DFT results

- rosiaite-type manganese antimonate: r2SCAN+U √⟨u²⟩ per Cartesian component for Mn at 298 K 0.085 Å, √⟨u²⟩ per Cartesian component for Sb at 298 K 0.063 Å, √⟨u²⟩ per Cartesian component for O at 298 K 0.079 Å
- D019 Ni$_3$In: r²SCAN √⟨u²⟩ per Cartesian component for Ni at 298 K 0.079 Å, √⟨u²⟩ per Cartesian component for In at 298 K 0.072 Å
- In$_2$CrF$_6$ (space group P$\bar{1}$, triclinic): r2SCAN+U √⟨u²⟩ per Cartesian component for In at 298 K 0.111 Å, √⟨u²⟩ per Cartesian component for Cr at 298 K 0.105 Å, √⟨u²⟩ per Cartesian component for F at 298 K 0.138 Å
- BaTe$_2$O$_6$ (space group Cmcm, orthorhombic): r²SCAN √⟨u²⟩ per Cartesian component for Ba at 298 K 0.122 Å, √⟨u²⟩ per Cartesian component for Te at 298 K 0.070 Å, √⟨u²⟩ per Cartesian component for O at 298 K 0.102 Å
- FeTh$_2$S$_5$ (space group C2/c, monoclinic): r²SCAN √⟨u²⟩ per Cartesian component for Fe at 298 K 0.106 Å, √⟨u²⟩ per Cartesian component for Th at 298 K 0.082 Å, √⟨u²⟩ per Cartesian component for S at 298 K 0.090 Å
- ZnBeSe$_2$ (space group Pmn2$_1$, orthorhombic): r²SCAN √⟨u²⟩ per Cartesian component for Zn at 298 K 0.102 Å, √⟨u²⟩ per Cartesian component for Be at 298 K 0.099 Å, √⟨u²⟩ per Cartesian component for Se at 298 K 0.085 Å
- Ba$_2$ScO$_3$F (space group I4mm, tetragonal): r²SCAN √⟨u²⟩ per Cartesian component for Ba at 298 K 0.084 Å, √⟨u²⟩ per Cartesian component for Sc at 298 K 0.071 Å, √⟨u²⟩ per Cartesian component for O at 298 K 0.099 Å, √⟨u²⟩ per Cartesian component for F at 298 K 0.127 Å
- K$_2$CaZrSe$_4$ (space group P2/m, monoclinic): r2SCAN+rVV10 √⟨u²⟩ per Cartesian component for K at 298 K 0.127 Å, √⟨u²⟩ per Cartesian component for Ca at 298 K 0.099 Å, √⟨u²⟩ per Cartesian component for Zr at 298 K 0.097 Å, √⟨u²⟩ per Cartesian component for Se at 298 K 0.095 Å
- Ca$_4$GeS$_5$ (space group I4, tetragonal): r²SCAN √⟨u²⟩ per Cartesian component for Ca at 298 K 0.097 Å, √⟨u²⟩ per Cartesian component for Ge at 298 K 0.173 Å, √⟨u²⟩ per Cartesian component for S at 298 K 0.101 Å
- double perovskite La$_2$CoIrO$_6$: r2SCAN+U √⟨u²⟩ per Cartesian component for La at 298 K 0.077 Å, √⟨u²⟩ per Cartesian component for Co at 298 K 0.071 Å, √⟨u²⟩ per Cartesian component for Ir at 298 K 0.058 Å, √⟨u²⟩ per Cartesian component for O at 298 K 0.087 Å
- Fe$_3$Al$_2$Si$_3$ (space group P$\bar{1}$, triclinic): r²SCAN √⟨u²⟩ per Cartesian component for Fe at 298 K 0.053 Å, √⟨u²⟩ per Cartesian component for Al at 298 K 0.073 Å, √⟨u²⟩ per Cartesian component for Si at 298 K 0.063 Å
- MnOF (space group C2/m, monoclinic): r2SCAN+U √⟨u²⟩ per Cartesian component for Mn at 298 K 0.070 Å, √⟨u²⟩ per Cartesian component for O at 298 K 0.086 Å, √⟨u²⟩ per Cartesian component for F at 298 K 0.096 Å